Computed values

At the DFT (r2SCAN) level, the zinc tungsten nitride ZnWN2 [R3m, #160] shows a modulus of rigidity of 115 GPa and a Young's modulus E of 305 GPa.

According to DFT (r2SCAN), Bi2HgO6 [P42/mnm] has a modulus of rigidity of 45 GPa and a Young's modulus E of 122 GPa.

According to DFT (r2SCAN), Li2BaSiO4 (lithium barium orthosilicate) [P6_3cm, #185] has a modulus of rigidity of 41 GPa and a Young's modulus E of 106 GPa.

According to r²SCAN+rVV10, the potassium bismuth technetium oxide KBiTc2O6 [Pmn2_1, #31] has a modulus of rigidity of 72 GPa and a Young's modulus E of 187 GPa.

At the DFT (r2SCAN) level, the tungsten rhenium carbide W2Re10C7 [P-6m2, #187] shows a modulus of rigidity of 285 GPa and a Young's modulus E of 698 GPa.

According to DFT (r2SCAN), B5C2 [Aea2, #41] has a modulus of rigidity of 250 GPa and a Young's modulus E of 571 GPa.

At the DFT (r2SCAN) level, YGePo [P-3m1] shows a modulus of rigidity of 10 GPa and a Young's modulus E of 27 GPa.

At the DFT (r2SCAN) level, the sodium rhodium tin oxide Na2RhSnO6 [P2_1/c, #14] shows a modulus of rigidity of 78 GPa and a Young's modulus E of 196 GPa.